Computed values

## TaAuAl2 in P4/mmm
r²SCAN results
mean Bader charge (Ta): 0.01 e
mean Bader charge (Au): -2.09 e
mean Bader charge (Al): 1.04 e